DFT results

* Sc2RuZn2 in I4/mmm, (101) surface, 6.3 Å film: hybrid DFT (HSE06) mean density of states in a window of roughly ±0.2 eV centred on E_F 0.535 states/eV per atom
* In2AlNAs2 in I-4m2, (100) surface, 7.9 Å film: MACE-MPA-0 (machine-learned potential) surface energy γ 0.48 J/m²
* Fe3Co7Pd2 in Pmmm, neutral hydrogen interstitial (H_i), 36-atom simulation cell, with respect to the elemental phases: r²SCAN+rVV10 (remark: doubtful: it includes the strain energy of another functional's geometry) E_f 0.20 eV
* Sb2CrS6 in C2/m, 2D slab, N = 2 layers: PBEsol+DMFT max. long-lived d moment (PM state) 2.855 μB, largest unscreened (instantaneous) d-shell local moment 3.141 μB
* FeCo2Pt5Ni2 in P4/mmm, copper atom occupying a cobalt lattice site (Cu_Co), x_Cu = 25%: DFT-PBEsol mean density of states in a window of roughly ±0.4 eV centred on E_F 1.225 states/eV per atom, degree of spin polarisation around E_F -41.52 %, total spin moment m_s of the cell 17.49 μB, max. atomic spin moment m_s 2.911 μB
* NbIr in P4/mmm: LAK mean density of states in a window of roughly ±0.4 eV centred on E_F 0.812 states/eV per atom
* Hf3C2 in R-3m: MS-PBEl mean density of states in a window of roughly ±0.2 eV centred on E_F 0.471 states/eV per atom
* ordered Mo0.5W0.5Si3C4 in Amm2: DFT-PBEsol E_f 0.22 eV/atom